Calculated properties

At the r²SCAN+rVV10 level, tetragonal Mg₂MoPd₉ in P4/mmm, #123 shows a D(E) averaged from about 0.4 eV below to about 0.4 eV above E_F of 0.722 states/eV per atom.

At the MS0 level, a neutral Pd monovacancy (V_Pd) (12-fold site) in tetragonal Pd₃Ge in I4/mcm, #140 (32 atoms per supercell) shows a D(E) averaged from about 0.4 eV below to about 0.4 eV above E_F of 0.355 states/eV per atom.

According to vdW-DF-cx, Ta4W5Mo in P4/mmm has a D(E) averaged from about 0.4 eV below to about 0.4 eV above E_F of 0.580 states/eV per atom.

According to AM05, monoclinic Ba₃In₂BiSb₃ in Cm, #8 has a D(E) averaged from about 0.4 eV below to about 0.4 eV above E_F of 0.231 states/eV per atom.

According to DFT (r2SCAN), Zn substituting for Cu (5-fold site) in Sr2Cu3InSn4 in P-4m2 (1 in 12) has a D(E) averaged from about 0.4 eV below to about 0.4 eV above E_F of 0.296 states/eV per atom.

According to hybrid DFT (HSE06), a neutral Pd antisite on the Al site (Pd_Al) (12-fold site) in hexagonal CaPd₄Al₆ in P-6m2, #187 (33 atoms per supercell) has a D(E) averaged from about 0.4 eV below to about 0.4 eV above E_F of 0.317 states/eV per atom.

At the OFR2 level, Cu substituting for Pd in TiPdZn2 in F-43m (1 in 8) shows a D(E) averaged from about 0.4 eV below to about 0.4 eV above E_F of 0.440 states/eV per atom.

At the WC level, Sn4Si3C in Cm shows a D(E) averaged from about 0.4 eV below to about 0.4 eV above E_F of 0.136 states/eV per atom.

At the DFT (r2SCAN) level, hexagonal ScCu₂Al₃ in P6/mmm, #191 shows a D(E) averaged from about 0.4 eV below to about 0.4 eV above E_F of 0.280 states/eV per atom.

At the DFT (r2SCAN) level, a Zr atom occupying a U lattice site (Zr_U) in tetragonal UFe₂P₂ in I4/mmm, #139 (on 1 of 5 sublattice sites) (remark: doubtful: the cells may be in different spin or electronic states, so their differences needn't come from the stated change) shows a D(E) averaged from about 0.4 eV below to about 0.4 eV above E_F of 0.623 states/eV per atom, an electron spin polarization in an energy window around E_F of 13.77 %, a net spin magnetic moment per cell of 5.566 μ_B and a highest spin magnetic moment among all atomic sites of 1.807 μ_B.

According to hybrid DFT (HSE06), a Zn atom occupying a Ru lattice site (Zn_Ru) (site 2 of 2) in nine-layer rhombohedral barium ruthenate (on 1 of 6 sublattice sites) has a D(E) averaged from about 0.4 eV below to about 0.4 eV above E_F of 0.381 states/eV per atom.

According to rVV10, a neutral Te-on-Ti antisite in ZrTiTe4 in P2/m (24-atom cell) has a D(E) averaged from about 0.4 eV below to about 0.4 eV above E_F of 0.465 states/eV per atom.